1. GaTeI [P3m1, #156]: HSE06 theoretical E_gap 1.73 eV
2. InSeI [R3m]: an optimally tuned hybrid with spin-orbit coupling theoretical E_gap 1.55 eV
3. Cu2MgTe2 [P-3m1, #164]: HSE06 theoretical E_gap 1.01 eV
4. MgP2O6 [C2/c, #15]: r2SCAN+rVV10 theoretical E_gap 6.52 eV
5. ZnS [P4_2/mnm, #136]: HSE06 theoretical E_gap 3.42 eV; vs lab value: ZnS (phase not stated): band gap 3.68 eV (300 K)
6. Bi4I3Br [Cm, #8]: HSE06 theoretical E_gap 1.18 eV
7. TiCo2Be [Fm-3m, #225]: r2SCAN theoretical E_gap 0.00 eV
8. Li2PbO2 [Fdd2, #43]: PBE theoretical E_gap 2.08 eV